DFT results

Crystal & System & Functional & DOS near E_F (about ±0.2 eV) [states/eV per atom] \\
\hline
CaC2-type LaC2(001) surface & film thickness 6.5 Å & DFT (PBEsol) & 0.307 \\
θ-Al2Cu & - & PBEsol+D3(BJ) & 0.344 \\